| Crystal | Symmetry | Theory | Remark | Result |
|---|---|---|---|---|
| orthorhombic LiGdH2O | Pnma, No. 62 | DFT-r2SCAN | - | largest atomic moment 6.83 μB; magnetisation 0.00 T; lead of parallel spins over the best other order -4 meV per magnetic atom |
| rhombohedral Ti5Nb4Pt6B18 | R-3m, No. 166 | DFT-r2SCAN | the magnetic order is undecided | largest atomic moment 0.16 μB; magnetisation 0.01 T; size of the spin polarisation at Fermi level 9 %; lead of parallel spins over the best other order 2 meV per magnetic atom |